Computed values

the gas-phase reaction As(NMe2)3 → AsH(NMe2)2 + MeN=CH2
functional: PBE0-D3(BJ)
remark: not checked against measurements
reaction enthalpy change, ΔH_rxn (298 K): 108.8 kJ mol⁻¹
reaction entropy at a temperature of 298 K and a pressure of 1 bar: 181 J/(mol K)